According to hybrid DFT (HSE06), rhombohedral CsNF6 (R-3m) has a calculated Eg (direct) of 4.68 eV and a calculated Eg^SOC of 4.52 eV.